{"formula": "magnesium oxide MgO", "sg": "Fm-3m", "case": "cleavage along the (111) plane, split across an interplanar gap of 1.21 Å, exposing oxygen on one face and magnesium on the opposite face", "xc": "r²SCAN", "remark": "not checked against measurements", "theoretical cohesive strength for rigid-block separation [GPa]": 87.2, "separation δ at maximum traction [Å]": 0.8}
{"formula": "diamond (C)", "case": "B_{C}-Sn_{C} complex, charge 0, spin 1/2, about C3v symmetry, nucleus: C with 4 C at 1.52 to 1.55 Å, 5.47 Å from the atom with the most spin, mean of 3 alike", "xc": "r2SCAN on HSE06 geometries", "net spin within the atom's Voronoi cell [electrons]": 0.006}
{"formula": "amorphous HfO2 surface with an F coverage of 6.7 nm⁻²", "case": "etch step *HfF4 + HF(g) → *HfF4-F + H (on 1 O), where F is shared with Hf (HF splitting its H-F bond), one Hf at the site coordinated before the step to O at 1.96, 2.03 and 2.03 Å and F at 2.16, 2.18, 2.25 and 2.43 Å, 1.19 nm² simulation cell", "xc": "rev-vdW-DF2//r2SCAN+rVV10", "remark": "not checked against measurements; a barrierless path may exist; a higher saddle may lie on the way; one patch of a glass that a learned potential made; one site of one small amorphous model; the saddle covers only a later part of the step; the surface is metastable, as it has a lower form", "forward activation barrier starting from the adsorbed reactant [eV]": 0.39, "ΔE_TS (relative to the separated reactants) [eV]": -0.60}
{"formula": "wurtzite AlN", "sg": "P6_3mc", "case": "Si_{Al}-V_{N} complex, charge -1, spin 1/2, about Cs symmetry, nucleus: Al with 3 N at 1.93 to 1.95 Å, 2.71 Å from the atom with the most spin, mean of 2 alike", "xc": "HSE", "net spin within the atom's Voronoi cell [electrons]": 0.172, "s-orbital spin population in the atom's PAW sphere [electrons]": 0.034, "PAW-sphere p spin population of the atom [electrons]": 0.039, "d-orbital spin population in the atom's PAW sphere [electrons]": 0.005}
{"formula": "bare W(110)", "case": "etch step CF4(g) → CF2 (on 1 W) + 2 F (each on 1 W) (CF4 breaking its C-F bond), 1.13 nm² cell", "xc": "r2SCAN+rVV10", "ZPE correction to the activation energy from the adsorbed state [eV]": -0.08, "change in zero-point energy from the separated reactants to the transition state [eV]": -0.07, "ZPVE correction to the adsorption energy before reaction [eV]": 0.01, "zero-point energy correction to the reaction energy, from separated reactants to product [eV]": -0.10}
{"formula": "Cr at the Σ13 symmetric tilt grain boundary of hcp Ru with boundary plane (31-40) and tilt axis [0001]", "case": "solute swapped for a Ru atom 0.7 Å from the plane of the boundary, one per 0.83 nm² of boundary area", "xc": "r²SCAN", "remark": "this method missed its lab check", "solute segregation energy, referenced to a substitutional site in bulk Ru (negative values favour segregation) [eV]": -0.25}
{"formula": "gas-phase dissociation BCl3(NMe3) → BCl3 + NMe3", "xc": "CCSD(T)//ωB97X-D3(BJ)", "remark": "not checked against measurements", "ΔE_diss(0 K) [eV]": 1.43}
{"formula": "amorphous In-Ga-Zn-O (In:Ga:Zn = 1:4:1)", "case": "O atom (bonded to 2 Ga and 1 Zn; 2.93 Å from the defect) at an O vacancy holding two H (charge +2; as one H on metal and a hydroxyl; the missing O was bonded to 3 Ga; nearest metals Ga at 1.5 Å, Zn at 2.9 Å, Ga at 3.0 Å, Ga at 3.0 Å and Ga at 3.0 Å)", "xc": "r²SCAN", "remark": "such values missed their lab check; a learned potential made the glass; includes a lasting rearrangement of the glass", "¹⁷O C_Q [MHz]": 4.84, "EFG tensor asymmetry": 0.36}